| Formula | Space group | Method | D_calc [g/cm^3] | Energy relative to competing phases [meV atom⁻¹] | Cohesive energy Ec [eV atom⁻¹] | Density of states at the Fermi level [per eV per atom] |
|---|---|---|---|---|---|---|
| Ac4AgGeP3 | R3m | r²SCAN+rVV10 | 7.29 | 200 | 4.89 | 0.24 |